DFT results

formula  space group  theory  band edge's slope at 300 K (valence edge at a fixed lattice) [meV/K]  band edge's zero point shift (valence edge at a fixed lattice) [meV]  band edge's shift at 300 K (valence edge at a fixed lattice) [meV]
CuAu-ordered In0.5Ga0.5P  -  r²SCAN  0.12  25  49
Cd4TeSe3  P-43m  r²SCAN  0.17  28  66